DFT results

Compound & Space group & Method & Remark & Alloy formation enthalpy from the R-3 parent compounds Ti$_{4}$Ir$_{3}$ and Ti$_{4}$Ru$_{3}$ [meV per atom] \\
\hline
Ti4Ir2Ru & P-1 & HSE & doubtful: it includes the strain energy of another functional's geometry & -61.37 \\